Compound	Space group	Theory	Mean atomic volume [Å³/atom]
NiRh$_2$Te$_4$	Cm, #8	MACE-MPA-0 (machine-learned potential)	22.1
ScAlN$_2$	P4/mmm, #123	PBE	10.2
InGa$_3$As$_2$Sb$_2$	P3m1, #156	r2SCAN	27.3
SrCaZrTiO6	I-4	PBE	12.8
TaNbC$_2$	R-3m, #166	PET-MAD-S 1.6 (machine-learned potential)	11.2
Ga$_2$AlAs$_3$	Imm2, #44	PBEsol	23.0
CoRu	R-3m, #166	PBEsol	11.9
Ba$_2$PtAuAs$_2$	P-6m2, #187	PET-MAD-S 1.6 (machine-learned potential)	26.7